Simulation summary

crystal, case, functional, remark, result
"hydroxylated monoclinic HfO2(001), with 7.6 bridging OH per nm²", "band of the skeletal bend at OH bonded to two Hf (mixed with the antisymmetric Hf-O stretch of OH bonded to two Hf; bend of OH bonded to two Hf; one mode per cell) at the reacting site before the step O-H* + HfCl4 → O-HfCl3* + HCl, 1.1 nm² cell", r²SCAN+rVV10, "such values missed their lab check in r2SCAN+rVV10; less sure, as it couples to atoms that were held", harmonic vibrational wavenumber ν̃ 522 cm^-1
bare Ir(111), "I atom (bonded to 3 Ir of the surface) of reacted HI (split into I (on Ir) and H (on Ir)), coverage 0.98 per nm²", r²SCAN on r²SCAN+rVV10 geometries, other products may be lower, "ground-state q_Bader(I) 0.07 e; Bader charge on I in the core-hole state, including the charge of the hole 0.19 e; adsorbate Bader electron gain in the core-hole state (overstates charge transfer) 0.88"